Calculated properties

1. a free-standing (110) film of 12 cation layers cut from cubic (Fm-3m) HfO2, bare, held to its symmetry: one-shot HSE06 on r2SCAN+rVV10 orbitals and geometries (remark: not checked against measurements; keeps its phase only while its symmetry is held; the k-mesh can miss a band edge) χ (bulk CBM, two-surface average) 0.83 eV